Calculated properties

NbMn4P2 in P42/mnm | PET-OMat-S (machine-learned potential) | shear modulus (Hill average): 115.1 GPa | Young's modulus (Hill average): 291.3 GPa | elastic constant C11: 326.2 GPa | elastic constant C12: 145.2 GPa | elastic constant C13: 138.2 GPa | elastic constant C33: 372.7 GPa
triclinic V3GaO8 in No. 1, P(O) defect (site 6 of 8), 1 of 24 replaced | HSE | net spin moment of the cell: 5 μB
LaY2Fe2Ni7 in C2 | MACE-MPA-0 (machine-learned potential) | shear modulus (Hill average): 49.71 GPa | Young's modulus (Hill average): 130.1 GPa | highest zone-centre vibration of the computed cell: 248.0 cm⁻¹ | energy of mixing from LaY2Ni9 and LaY2Fe9 in the R-3m structure: 21.31 meV/atom | Poisson's ratio (Hill average): 0.309 | longitudinal speed of sound in a polycrystal: 4.834 km/s
(100) tetragonal LaPd2SbP surface in No. 129, t_film = 4.5 Å | r²SCAN+SOC | work function: 4.37 eV
BaAu3Ge, (100) surface slab, ~12 Å thick, indexed on the ordered crystal's axes | GGA-PBEsol | lattice constant a: 4.747 Å | lattice constant b: 10.07 Å | mean distance to the nearest neighbour: 2.683 Å | height between the outermost atoms: 9.764 Å
TaCo3 in P63/mmc, (10-10) surface, 8.8 Å film | HSE (remark: doubtful: it includes the strain energy of another functional's geometry) | surface energy: 0.80 J/m2
SrTiSn3 in P63/mmc, (11-20) surface, 13.8 Å film | HSE | calculated band gap: 0.00 eV
(10-10) trigonal Pd4Cu3Ga2 surface in No. 164, t_film = 3.6 Å | HSE (remark: doubtful) | work function: 4.55 eV
monoclinic MgCdHg3Te5 in No. 8, As(Te) defect (next to 3 Cd and 1 Hg), 1 of 15 replaced | r²SCAN | substitution energy: 1.32 eV
rhombohedral Ga7Te10 in No. 155, Mn(Ga) defect (site 1 of 3), 1 of 14 replaced | AK13 | net spin moment of the cell: 4 μB | largest spin moment on one atom: 4.331 μB
orthorhombic SrCaGaSi in No. 38, Si(Ga)^0 defect, 28-atom supercell | r²SCAN | largest shift of a host atom: 0.050 Å
(11-20) trigonal ZrNb2MoN4 surface in No. 156, t_film = 7.5 Å | LDA (remark: doubtful: it includes the strain energy of another functional's geometry) | surface energy: 2.71 J/m2
(010) orthorhombic Ir2NiCu2Al5 surface in No. 38, t_film = 8.3 Å | HSE | calculated band gap: 0.00 eV
(11-20) rhombohedral In2Al3P4Sb surface in No. 160, t_film = 4.1 Å | LDA | electron affinity: 3.67 eV
orthorhombic AlGaGeO5 in No. 36 | HSE06+BSE | refractive index at 589 nm with excitons: 1.910
monoclinic Rb6Li2Ag4Bi3Sb in No. 8 | r²SCAN | hole mass (harmonic mean over directions): 1.429 m_e